Calculated properties

Crystal	Case	Functional	Remark	Calculated minimum direct energy gap [eV]
Mo1 Te2	2D sheet, 180°-twisted bilayer, Te-on-Mo stacking	HSE06@PBE	-	1.602
Mo1 Se2	2D sheet, parallel-stacked bilayer, Se on top of Se	LDA	-	1.618
Ga1 In1 Se2	2D sheet, bilayer, parallel stacking, Se above a hollow site	PBE+D3(BJ)	-	1.093
InSe	sheet, two layers, parallel, Se over a hollow	PBE+D3(BJ)	-	1.108
Bi1 Sb1 Sn1 Te4	2D sheet	HSEsol	doubtful: the step to a band edge, which was taken from another method's bands, may not hold here	1.059
Bi2Se3	sheet, two layers, turned 180°, Se over Bi	PBE+D3	-	0.598
Cd1 Cl2	2D sheet, parallel-stacked bilayer with Cl directly above non-interfacial Cl	r2SCAN+rVV10	-	4.376
In1 Sb1 Se1 Te2	2D sheet, parallel-stacked bilayer, Te on top of Te	PBE+D3(BJ)	doubtful: the gap is so narrow that the bands may be crossed or inverted	0.288